Computed values

ωB97M-V/C-PCM//B3LYP-D4 predicts that the reaction producing ScCl2(OOH)(H2O) plus Sc(OH)3(H2O) from Sc(OH)2(OScCl2(H2O))(H2O) and H2O2 in aqueous medium (undissociated molecules at 1 mol/L in pure water, no explicit solvent) (remark: checked against only a few measurements) has a Gibbs free energy change for the reaction at 25 °C of 23.9 kJ mol⁻¹.
LDA on rescaled PBEsol geometries predicts that the step along [1-11] on the (110) surface of WSi2 (C11b structure, unreconstructed, one layer high) (remark: the same calculation in r2SCAN+rVV10 missed its lab check) has an E_step per unit length (extrapolated to L → ∞ from terrace widths L = 5.9–13.7 Å) of 103.8 meV/Å.
HSE06 on r2SCAN geometries gives an In atom (bonded to 6 O; 3.35 Å from the defect) at interstitial H (charge -1; as H on metal; nearest metals Ga at 1.7 Å, Ga at 1.9 Å, In at 3.3 Å, Ga at 3.4 Å and Ga at 3.4 Å) in In-Ga-O in the amorphous phase (In:Ga at. ratio 1:2) (remark: such values missed their lab check, which had only other elements; a learned potential made the glass; usually not the lowest form at this charge; the sign means little, as η is near 1) a ¹¹⁵In quadrupolar coupling constant C_Q of -218 MHz.
harmonic transition-state theory on rev-vdW-DF2 predicts that the reaction RhCp(CO)* → Rh(CO)* + (Cp)* on Rh(211) (remark: this method missed its lab check on barriers; an adsorbate's ring lies on the surface, and has nearly left its metal; the saddle has no imaginary mode on a rigid slab) has a log10 of the rate constant of the forward reaction in s⁻¹ at 200 °C of 9.8, a log10 of the rate constant of the forward reaction in s⁻¹ at 300 °C of 10.3 and a log10 of the rate constant of the forward reaction in s⁻¹ at 400 °C of 10.7.
HSE06 on r2SCAN geometries predicts that a Zn atom (bonded to 3 O and 1 H; to 4 O without the defect; 1.90 Å from the defect) at an O vacancy holding one H (charge -1; as H on metal; the missing O was bonded to 2 Ga and 2 Zn; nearest metals Ga at 1.1 Å, Ga at 1.7 Å, Zn at 2.3 Å, Zn at 2.4 Å and Zn at 3.5 Å) in Ga-Zn-O in the amorphous phase (Ga:Zn at. ratio 1:1) (remark: such values missed their lab check; a learned potential made the glass; metals trap two of the electrons) has a C_Q(⁶⁷Zn) of 39.5 MHz.
r2SCAN with a full core hole predicts that an O atom (neighbours Zn at 1.89 Å (which has 3 O), Zn at 1.95 Å (4 O), Zn at 2.10 Å (5 O), In at 2.19 Å (5 O)) in amorphous In-Zn oxide (In:Zn = 1:5) (defect-free, quenched sample 6, 1 eV broadening, energy scale calibrated to ZnO's measured peak) (remark: not checked against measurements; a learned potential made the glass) has an O K-edge XAS peak cross-section (1st of 4 peaks) of 0.89 Mb, a maximum cross-section σ_max of O K-edge absorption peak 2 of 4 of 0.90 Mb, an O K-edge XANES intensity at the top of peak 3 of 4 (as a cross section) of 0.76 Mb and a peak absorption cross section σ_peak at the oxygen K edge (4th peak out of 4) of 0.68 Mb.
RPBE predicts that Ti diffusion along the Σ9 (221)[1-10] STGB in fcc Al (remark: the same calculation in r2SCAN missed its lab check) has an energy barrier for migration along [1-10] of the pair formed by Ti on an Al site and an Al vacancy of 1.13 eV, an energy barrier for migration along [11-4] of the pair formed by Ti on an Al site and an Al vacancy of 1.13 eV, an E_m^[1-10] (Ti interstitial/interstitialcy) of 0.63 eV and an E_m^[11-4] (Ti interstitial/interstitialcy) of 0.94 eV.
PBEsol on r2SCAN+rVV10 geometries predicts that a rock-salt SrO supercell with 4 of its 16 Sr atoms replaced by Mg (one quasi-random cell, stress-free, space group P1, pseudocubic axes a ≤ b ≤ c) (remark: not checked against measurements) has an average Born effective charge of O along the a axis of -2.37 e, an average Z*_bb(O) of -2.34 e and a mean oxygen Born dynamical charge along c of -2.31 e.